DFT results

perovskite VScO3 | r²SCAN+D3(BJ)-ATM | largest local spin magnetic moment μ_spin: 1.592 μ_B
NiAgF4 in P2_1/c, parallel (FM) spin order | GGA-PBEsol | net magnetization: 0.19 μB per atom
Ni3Fe7 in C2/m, under uniaxial strain of +1% in the [001] direction | HSE | density of states within about 0.2 eV of the Fermi energy: 0.336 states/eV per atom | near-E_F spin polarization: -37.68 % | largest local spin magnetic moment μ_spin: 3.195 μ_B
ordered Zr0.5Ti0.5Co in Fm-3m | GGA-PBEsol | atomic volume: 14.1 Å3/atom
USiS in P4/nmm | HSEsol | net magnetization: 0.67 μB per atom
Al4CuPtBa2 in Amm2 | GGA-PBEsol | compression modulus: 54 GPa
AlN in Fm-3m | GGA-PBEsol | hole effective mass (harmonic mean over directions): 0.581 m_0
Ru6FeW in P4/mmm, [001]–[110] shear strain: +2.25% | HSE (remark: not the ground state) | net magnetization: 0.00 μB per atom
Ti3Si4C7 in R3m, (0001) biaxial strain, ε = +1.6% | HLE16 | calculated direct gap E_g,dir: 1.508 eV
RbBrCl2 in R-3m, -1% biaxial strain in the (0001) plane | RS-DDH | calculated energy band gap: 4.96 eV
Mn2HfBa3O9 in P3m1 | rSCAN | hole effective mass (harmonic mean over directions): 1.468 m_0 | largest local spin magnetic moment μ_spin: 2.744 μ_B
In2Zn2S5 in R3m, (11-20) biaxial strain, ε = -1.5% | SevenNet-l3i5+D3(BJ) (machine-learned potential) | strain energy: 2.701 meV per atom | average in-plane stress (σ_xx + σ_yy)/2 (tensile > 0): -1.311 GPa